monoclinic AgHg2GaSeS3 (space group Cm, no. 8)
functional: PET-OMat-S (machine-learned potential)
VRH shear modulus G: 17.29 GPa
Young's modulus E in the Hill approximation: 46.57 GPa
highest Gamma-point phonon wavenumber of the calculated cell: 304.6 cm⁻¹
formation energy referenced to the I-42m phases of AgHg2GaSe4 and AgHg2GaS4: 2.730 meV/atom
isotropic Poisson ratio (VRH): 0.347
polycrystalline P-wave velocity: 3.456 km/s

trigonal PtPdTe3Se (space group P3m1, no. 156), ultrathin sheet, layer count 3
functional: r2SCAN+D3(BJ)
density of electronic states g(E) within roughly 0.2 eV on either side of the Fermi level: 0.428 states/eV per atom

Cd5Zn2STe6 (space group P1), neutral Cd vacancy (site 4 of 5), 28-atom cell, from the pure elements
functional: r2SCAN+rVV10
remark: doubtful: it includes the strain energy of another functional's geometry
formation energy E_f: 2.83 eV

CdHg2S3 (space group Imm2), (010) surface, 12.4 Å film
functional: DFT (PBEsol)
electron affinity χ: 5.02 eV

rhombohedral perovskite BiAlO3, Pd-on-Al substitution, 1 in every 8 substituted
functional: r2SCAN+rVV10
remark: doubtful: it includes the strain energy of another functional's geometry
ΔE_sub: 8.35 eV

(110) tetragonal PtGaAl4 surface (space group I41/amd, no. 141), t_film = 4.2 Å
functional: r2SCAN+SOC
specific surface energy: 1.29 J m-2

trigonal TiMo2Se6 (space group P3m1, no. 156), neutral Mo vacancy defect (site 1 of 2), 36-atom host supercell
functional: r2SCAN+rVV10
avg. 1NN radial relaxation around the defect (+ outward, − inward): 0.004 angstrom
largest atomic shift in the host crystal: 0.061 angstrom

CaLaCo4Ge4 (space group P4/mmm)
functional: DFT (PBEsol)
calculated band-gap energy: 0.00 eV

Ba2SrS3 (space group P-3m1), (10-10) surface, 15.2 Å film
functional: r2SCAN meta-GGA
electron affinity χ: 2.05 eV

cubic ZrNbMn2 (space group Fm-3m, no. 225)
functional: SevenNet-l3i5 (machine-learned potential)
volume per atom: 15.7 Å³/atom

La3RhSe2 (space group I4/mmm), (110) surface, 12.1 Å film
functional: DFT (PBEsol)
specific surface energy: 0.63 J m-2

(110) monoclinic LuTaO4 surface (space group C2/m, no. 12), t_film = 11.3 Å
functional: r2SCAN+rVV10
calculated band-gap energy: 4.54 eV